DFT results

A surface O atom (bonded to 3 Cu, and to Si of the adsorbate; 0.2 Å above the adsorbate-free surface's top heavy atom) beside reacted Si2Cl6 (split into Cl4Si2 (on Cu and O) and 2 × Cl (on Cu)) on clean Cu2O(111) (adsorption density 0.81 nm⁻²) was studied in r²SCAN+rVV10 (remark: another termination may be more stable; the surface is metastable, as it has a lower form; other products may be lower), where its shortest bond length O-Cu equals 1.87 Å, its longest bond length O-Cu equals 2.31 Å and its bond length O-Si (to the adsorbate) equals 1.64 Å.